DFT results

Tl2CuF4 (I4/mmm) | r2SCAN+rVV10 | enthalpy of formation: -1.91 eV atom⁻¹
ThOF₂ (P6₃/m) | DFT (r2SCAN) | cell volume per atom: 15.5 Å3/atom
ErFeC2 (Amm2) | DFT (r2SCAN) (remark: 4f moments left out) | total magnetic moment per atom: 0.00 μ_B/atom
RbMn₃CrO₈ (R3m) | r2SCAN+rVV10 | shear modulus G: 32 GPa | elastic modulus (E): 82 GPa
ZrIn₃ (I4/mmm) | DFT (r2SCAN) | incompressibility: 85 GPa
BaSrSb₂As (Fmmm) | DFT-PBE | enthalpy of formation: -0.83 eV atom⁻¹
CaAu₂F₁₂ (P4̄m2) | DD-r2SCANH with spin-orbit coupling | calculated band-gap energy: 6.37 eV
Ti₂GeO₆ (C2) | hybrid DFT (HSE06) | calculated band-gap energy: 5.86 eV